Simulation summary

polar o-Hf0.5Zr0.5O2 co-doped with cation-site Al (3.12%) and anion-site F (1.56%), fully relaxed at zero stress, one Zr16Hf15AlO63F special quasirandom structure, uniform switching path that exchanges the polar and spacer layers
functional: DFT-PBEsol
remark: the same calculation in r2SCAN+rVV10 missed its lab check; another path to the same state is lower; real films switch at far lower fields
Ec (intrinsic, max. path slope, forward): 15.2 MV/cm
backward intrinsic coercive field (maximum-slope estimate from the switching path): 13.2 MV/cm

GeI3⁺ formation from gas-phase GeBrI3 (e⁻ + GeBrI3 → GeI3⁺ + Br + 2e⁻)
functional: CCSD(T)//ωB97X-D3(BJ)
remark: not checked against measurements
0 K thermochemical threshold energy: 10.47 eV

amorphous In-Ga-Zn-O (In:Ga:Zn = 2:1:1), O atom (bonded to 1 In, 1 Ga and 1 Zn; to 1 In, 2 Ga and 1 Zn without the defect; 2.56 Å from the defect) at an O vacancy (charge 0; the missing O was bonded to 1 In, 1 Ga and 1 Zn; nearest metals Zn at 1.5 Å, Ga at 1.7 Å, In at 2.1 Å, Ga at 2.9 Å and Zn at 3.5 Å)
functional: LAK on r2SCAN geometries
remark: such values missed their lab check; a learned potential made the glass
oxygen-17 quadrupolar coupling C_Q: -3.74 MHz

amorphous In-Ga-Zn oxide (In:Ga:Zn = 5:1:6), O atom (of a hydroxyl; neighbours Ga at 2.05 Å (which has 5 O), Zn at 2.12 Å (5 O), In at 2.22 Å (5 O); H at 0.984 Å; 0.98 Å from the defect) at interstitial H (charge +1; as a hydroxyl; nearest metals Zn at 2.6 Å, Ga at 2.7 Å, Zn at 2.8 Å, Zn at 2.8 Å and In at 2.9 Å), 1 eV broadening, energy scale calibrated to ZnO's measured peak
functional: r2SCAN with half a core hole
remark: not checked against measurements; a learned potential made the glass
maximum cross-section σ_max of the 1st of 3 O K-edge absorption peaks: 0.93 Mb
oxygen K-edge photoabsorption cross section at peak 2 of 3: 1.28 Mb
photoabsorption cross-section σ at the 3rd of 3 O K-edge peaks: 0.67 Mb